Computed values

formula; space group; case; functional; remark; result
ordered AgAl0.5Ga0.5O2; P-3m1, No. 164; superlattice with 3/3 periodicity; vdW-DF2; -; average electron effective mass 0.59 m₀
ordered Nb2Co2In0.5Ga0.5; P4/m, No. 83; superlattice with 1/1 periodicity; PBEsol; -; V/N 14.4 A^3/atom
ordered TaMo1.5W1.5; Pmmm, No. 47; superlattice with 1/1 periodicity; PBEsol; -; formation energy per atom -0.11 eV atom⁻¹
Fe2RuRhPt2; P4mm; 2 + 2 superlattice; r2SCAN; doubtful; magnetization M 1.13 μB/atom
Ti4Zn2ON; Amm2, No. 38; superlattice with 1/1 periodicity; LDA; -; density of states N(E) averaged over approximately E_F ± 0.4 eV 0.605 states/eV per atom
AlGaSe3; Pmm2, No. 25; superlattice with 1/1 periodicity; PET-MAD-S 1.6 (machine-learned potential); -; K_0 33 GPa
Al2Ga2N2PAs; Cm, No. 8; superlattice with 2/2 periodicity; r2SCAN; -; V/N 15.6 A^3/atom
YLu; P-6m2; 3 + 3 superlattice; r2SCAN-L; doubtful: it includes the strain energy of another functional's geometry; formation energy per atom 0.01 eV atom⁻¹
MoWIrCo; P4/mmm; 2 + 2 superlattice; PET-OMat-S (machine-learned potential); -; V/N 14.1 A^3/atom
ordered GaTe0.5Se0.5; -; two-dimensional (2D) nanosheet, bilayer, 180° twist, Se above a hollow site; PBEsol+D3(BJ); -; computed min. direct gap 1.051 eV
Pt10SnPb; Pmma, No. 51; superlattice with 2/2 periodicity; r2SCAN; -; average distance from Pb to its 12 nearest neighbors 2.875 Å
Zr2WSi2; P4/mbm; -; LDA; -; density of states N(E) averaged over approximately E_F ± 0.4 eV 0.392 states/eV per atom
Al2S2Te; I41md; -; HSE06; doubtful: two programs disagree under PBEsol; "mean NN distance 2.335 Å; lattice parameter c 10.19 Å"
KAlSb; C2/m, No. 12; -; HSE06; -; "calculated density 3.146 g/cm^3; mean NN distance 2.936 Å; a-axis length 11.10 Å; unit-cell edge length b 4.452 Å; lattice parameter c 8.133 Å; interaxial angle β in the conventional cell 99.17 deg"
Co6NiPt; P4/mmm, No. 123; superlattice with 2/2 periodicity; HSE12; -; "density of states N(E) averaged over approximately E_F ± 0.4 eV 0.336 states/eV per atom; spin polarization near E_F -46.17 %; largest on-site spin moment 2.135 μ_B"
Ga2TeSSe; Cc, No. 9; -; sX-LDA; -; computed energy gap 2.16 eV